DFT results

At the DFT (r2SCAN) level, CoB2PbO6 (R-3, #148) shows a mean atomic volume of 10.2 A^3/atom.
At the PBEsol0 level, Fe3AlInSi3 (P-1) (-2% biaxial strain in the (001) plane) (remark: doubtful) shows a calculated E_g of 1.30 eV.
At the MACE-MPA-0 (machine-learned potential) level, TaCr2C2 (R-3m) shows a Voigt–Reuss–Hill shear modulus of 126.1 GPa, a Hill-averaged Young's modulus of 325.8 GPa, a second-order elastic constant C11 of 490.6 GPa, a second-order elastic constant C12 of 126.9 GPa, a second-order elastic constant C13 of 159.7 GPa and a second-order elastic constant C33 of 478.5 GPa.
According to hybrid DFT (HSE06), CaCo2Sn7 (I4/mmm, #139) has an average DOS within approximately ±0.2 eV of the Fermi level of 0.299 states/eV per atom.
At the DFT-PBEsol level, WPd2NiGe2 (P-4m2) (at 3 GPa) shows a mean atomic volume of 14.4 A^3/atom.
At the DFT (LDA) level, V3Ru2 (P4/mmm) (remark: doubtful: it includes the strain energy of another functional's geometry) shows an E_form of -0.25 eV atom⁻¹.
At the DFT-PBEsol level, MgNi2Al (P4/mmm) shows a mean atomic volume of 12.7 A^3/atom.
According to DFT-PBEsol, Mo2Si (P-31m) has a mean atomic volume of 17.3 A^3/atom.
At the DFT (LDA) level, SbTeSe4 (C2/c, #15) shows an average DOS within approximately ±0.4 eV of the Fermi level of 0.365 states/eV per atom.
At the hybrid DFT (HSE06) level, HgPb2SnS4 (Cmmm, #65) (remark: doubtful: it includes the strain energy of another functional's geometry) shows an E_form of -0.33 eV atom⁻¹.
At the rev-vdW-DF2 level, C22H12N2O2S (P-1, #2) (at 3 GPa) (remark: doubtful) shows an average electron effective mass of 4.08 mₑ.
At the r2SCAN-L level, ScPd2Al3 (P6/mmm, #191) shows an average DOS within approximately ±0.2 eV of the Fermi level of 0.435 states/eV per atom.